{"formula": "Ti₆AlInN₂", "sg": "P4/mmm, No. 123", "xc": "optB88-vdW", "remark": "doubtful: it includes the strain energy of another functional's geometry", "mixing energy relative to Ti₃AlN and Ti₃InN in the Pm-3m structure [meV atom⁻¹]": -0.048}